First-principles data

Compound, Case, Theory, Result
gaseous InMe2(vinyl), -, PBE0-D3(BJ), shortest In-C distance (centre to ligand) 2.149 Å; longest In-C distance (centre to ligand) 2.159 Å; intrinsic atomic orbital charge on the central In 0.97 e; Bader charge on the central In 1.25 e
gaseous In(MeCp)Me2, name: dimethyl(methylcyclopentadienyl)indium, ωB97X-D3(BJ), shortest In-C distance (center to ligand) 2.130 Å; longest In-C distance (center to ligand) 3.232 Å; C-In-C angle 132 degrees; smallest C-In-MeCp angle 94 degrees; largest C-In-MeCp angle 134 degrees